Simulation summary

Task: estimate the MS-PBEl result for Co2InS2 in I4/mmm.
Answer: net spin moment 0.34 μ_B/atom

Task: estimate the r²SCAN result for Ti2Cu5Ni5 in Pmmm (1 + 1 superlattice).
Answer: E_form -0.15 eV atom⁻¹

Q: What does GGA-PBEsol give for Hf2CoNi in Amm2?
A: The volume per atom is 15.4 Å^3/atom.

Q: What does vdW-DF-cx give for UAs2O6 in C2/m?
A: The calculated electronic band gap is 1.55 eV.

Task: estimate the MACE-MPA-0 (machine-learned potential) result for In3P2As in I-4m2.
Answer: bulk modulus B 64 GPa

Q: What does GGA-PBEsol give for CaMnO2 in Pmmm (3 + 3 superlattice)?
A: The volume per atom is 12.1 Å^3/atom.

Task: estimate the r2SCAN+rVV10 result for niobium disulphide (NbS2) in R3m (remark: doubtful: it includes the strain energy of another functional's geometry).
Answer: E_form -1.27 eV atom⁻¹
Experiment gives NbS2 (phase not stated) a formation enthalpy of -356 kJ/mol (298.15 K).

Q: What does DFT-LDA give for TaFeNi2 in P4/mmm?
A: The near-Fermi-level density of states (DOS, window half-width ≈ 0.4 eV) is 0.924 states/eV per atom, the spin polarization around the Fermi energy is -21.68 %, the maximum atom-resolved spin moment is 0.418 μB, the magnetocrystalline anisotropy energy (MAE, easy axis positive) is 0.006 meV/atom, the magnetocrystalline anisotropy constant K (K > 0 for an easy axis) is 0.090 MJ/m³ and the local orbital moment on the most magnetic species is 0.026 μB.

Q: What does r²SCAN give for ZrSn in Cmcm (remark: doubtful: it includes the strain energy of another functional's geometry)?
A: The E_form is -0.50 eV atom⁻¹.

Task: estimate the SevenNet-l3i5 (machine-learned potential) result for Ti2PdIrSiGe in Pm (1 + 1 superlattice).
Answer: max. Γ phonon freq. (computed cell) 376.6 1/cm

Task: estimate the HSE result for MoNi3 in P63/mmc (remark: doubtful: it includes the strain energy of another functional's geometry).
Answer: E_form 0.15 eV atom⁻¹

Q: What does GGA-PBEsol give for MnFeCo in Cmmm (1 + 1 superlattice)?
A: The volumetric mass density is 8.677 g/cm^3, the mean nearest-neighbour distance is 2.405 Å, the lattice parameter a is 2.756 Å, the cell length b is 11.95 Å, the cell parameter along the c axis is 3.943 Å and the average distance from Fe to its 8 nearest neighbors is 2.415 Å.

Q: What does GGA-PBEsol give for CrFeSiGe in P4/mmm (2 + 2 superlattice)?
A: The volumetric mass density is 7.424 g/cm^3, the mean nearest-neighbour distance is 2.427 Å, the lattice parameter a is 4.013 Å, the cell parameter along the c axis is 11.59 Å, the average distance from Si to its 8 nearest neighbors is 2.426 Å and the average distance from Ge to its 8 nearest neighbors is 2.526 Å.

Q: What does HSE give for ordered Mg0.5Zn0.5O in P4/mmm (3 + 3 superlattice)?
A: The calculated electronic band gap is 3.59 eV.
In the lab, Mg0.5Zn0.5O (alloy) shows a band gap of 4.5 eV (film, metastable solid solution).

Task: estimate the GGA-PBEsol result for Cr4CoNiB4 in Pmmm (1 + 1 superlattice).
Answer: calculated electronic band gap 0.00 eV

Q: What does PET-OMat-S (machine-learned potential) give for FeNi5 in Cmmm?
A: The bulk modulus B is 185 GPa.